Computed values

PBEsol predicts that BaZrSi2O7 (space group C2) has a lowest zone-center optical phonon frequency (negative if imaginary) of 39.46 cm⁻¹, an orientationally averaged electronic relative permittivity ε_r,∞ of 3.564 and an isotropically averaged refractive index n(λ → ∞) of 1.888.